- reaction Mo((CH3)3CN)2(N(CH3)2)2* → Mo((CH3)3CN)2(N(CH3)2)* + N(CH3)2* on Mo(110) precovered with 9.1 NH per nm², 1.75 nm² cell: r2SCAN+rVV10//rev-vdW-DF2 (remark: the same calculation in rev-vdW-DF2 missed its lab check on clean surfaces' barriers; it may split as it lands; the layer rearranges into a higher form than its reference, and a lower one may exist) activation barrier from the adsorbed reactant 0.48 eV